DFT results

At the PBE+D3(BJ) level, ordered In₀.₅Ga₀.₅S [P6̄m2] (+3% uniaxial strain along [0001]) shows a lattice parameter along the a axis of 3.719 angstrom, a c lattice constant of 16.32 angstrom, a D_calc of 4.226 g/cm3, a mean nearest-neighbor separation of 2.442 angstrom, a shortest bond length from S to its first coordination sphere of 2.383 angstrom and a longest S–X distance (X = first-shell neighbor) of 2.502 angstrom.